CoIn2 (Fddd)
functional: AM05
calculated electronic band gap: 0.00 eV